First-principles data

At the HSE06-D3(BJ) on r²SCAN+rVV10 geometries level, one Ar atom on free-standing pristine monolayer 1H-MoSe2 (remark: r2SCAN+rVV10 missed its lab check on the few such cases measured) shows an E(physisorbed system) − E(clean surface) − E(free adsorbate) of -0.133 eV. At the HSE06-D3//r²SCAN+rVV10 level, AlMe2Cl adsorbate on Si(100)-(2×1) with every dimer atom carrying one Cl (coverage 0.85 per nm², intact) (remark: not checked against measurements; at best metastable, as a reacted form is lower in r2SCAN+rVV10) shows an adsorption energy referenced to ½ [Me2AlCl]2 of 0.24 eV.